Formula	Space group	System	expt.	Method	Result
cubic Ba<sub>2</sub>Ge	Fm-3m	-	-	r²SCAN+rVV10	formation energy -0.61 eV/atom
rhombohedral K<sub>3</sub>Au<sub>3</sub>Sb<sub>2</sub>	R-3m	-	-	r²SCAN+rVV10	bulk modulus 25 GPa
monoclinic RbWMo<sub>2</sub>S<sub>3</sub>	Pm	-	-	r²SCAN+rVV10	energy above competing phases 21 meV/atom; states at Fermi level 0.03 per eV per atom
trigonal Ti<sub>2</sub>N<sub>2</sub>S	P-3m1	-	-	DFT-r2SCAN	volume 12.1 Å³/atom
cubic TaW<sub>2</sub>Ga	Fm-3m	-	-	DFT-r2SCAN	formation energy 0.26 eV/atom
orthorhombic KY<sub>2</sub>FeO<sub>5</sub>	Immm	-	-	r²SCAN+U	magnetic moment 0.00 μB/atom
perovskite lutetium chromite	-	transition: Néel	Néel temperature = 112 K (orthorhombic perovskite, Pnma)	r²SCAN+U fit to orders, Monte Carlo	Néel temperature by the fit to orders 49 K
MnCs3H5	I4/mcm, no. 140	-	-	DFT-r2SCAN	density 3.49 g/cm³; energy above competing phases -28 meV/atom; cohesive energy 2.14 eV/atom
orthorhombic La<sub>3</sub>Pd<sub>4</sub>Zn<sub>4</sub>	Immm	-	-	DFT-PBE	volume 20.9 Å³/atom
orthorhombic CsNdZnTe<sub>3</sub>	Cmcm	-	-	r²SCAN+rVV10	formation energy -1.31 eV/atom
NiMnFeCl6	Pnn2	-	-	DFT-r2SCAN	density 3.45 g/cm³; energy above competing phases 31 meV/atom; cohesive energy 3.49 eV/atom
rhombohedral La<sub>6</sub>Mg<sub>2</sub>As<sub>7</sub>	R-3	-	-	DFT-r2SCAN	volume 28.4 Å³/atom